Simulation summary

InSc2AlN4 (P-4m2), -0.75% uniaxial strain along [100]
functional: MACE-MPA-0 (machine-learned potential)
cell volume per atom: 13.8 Å³/atom

Ag₅InSn₂ (Pmm2), +0.8% biaxial strain in the (010) plane
functional: PET-OMAD-S (machine-learned potential)
cell volume per atom: 19.4 Å³/atom